DFT results

1. La4Se3SCl4 [Pm, No. 6], +2.4% biaxial strain parallel to (001): DFT-LDA calculated lowest direct bandgap 1.208 eV
2. RbKMgH4 [I4mm], at 20 GPa: DFT (PBEsol) calculated lowest direct bandgap 3.523 eV
3. B6P [R-3m, No. 166]: DFT (PBEsol) lowest optical phonon frequency at Γ (imaginary shown as negative) 323.5 cm^-1, isotropic average of the lattice thermal conductivity tensor at 300 K 198.3 W/(m·K), lattice thermal conductivity κ⊥ (normal to c) at 300 K 208.1 W/(m·K), c-axis component of the lattice thermal conductivity tensor at 300 K 178.8 W/(m·K), average lattice thermal conductivity of the isotopically pure crystal at 300 K 222.8 W/(m·K) [measured: thermal conductivity = 0.38 W/(cm K) (rhombohedral), thermal conductivity = 38 W/(m K) (boron carbide type, polycrystal, 300 K)]
4. Ca2AsPS6 [R3, No. 146], +0.5% biaxial strain parallel to (0001): HSE12 calculated band gap Eg 3.8 eV
5. Ti3Mo2Pt [P4/mmm, No. 123], external pressure of 4 GPa: hybrid DFT (HSE06) volume 15 Å3/atom
6. VNi5 [C2/m, No. 12]: OFR2 (remark: doubtful: it includes the strain energy of another functional's geometry) ΔEf -0.2 eV per atom
7. Cu2GeS2Te [Imm2, No. 44]: SevenNet-l3i5 (machine-learned potential) bulk modulus B0 61 GPa
8. TaAgAl [I4mm]: SOGGA ΔEf -0.1 eV per atom